caesium hexachloroosmate(IV) (Cs2OsCl6) (#225) by MACE-MPA-0 (machine-learned potential) => wavenumber of the lowest-lying optical phonon at the Brillouin zone centre (negative if imaginary) 40.53 1/cm
Nb2Co3Zn2 (10-11) surface (#166), 10.7 Å film by DFT-r2SCAN => density of electronic states g(E) within roughly 0.2 eV on either side of the Fermi level 0.496 states/eV per atom, spin polarization around the Fermi energy 16.81 %, highest spin moment of any atom 1.520 μB